L12 NbRu3, -2.4% biaxial strain parallel to (001) by r2SCAN (remark: without LO-TO splitting) -> highest zone-center phonon frequency 217 cm-1
I2Mg, two-dimensional structure by PET-OMat-S (machine-learned potential) (remark: without LO-TO splitting) -> highest zone-center phonon frequency 303 cm-1